Computed values

tetragonal LaCoIrSi$_{2}$ (I-4m2, no. 119) by PBE -> bulk modulus 133 GPa
hexagonal Sc$_{2}$VW$_{2}$C$_{5}$ (P-6m2, no. 187) by r²SCAN -> volume 10.7 Å^3/atom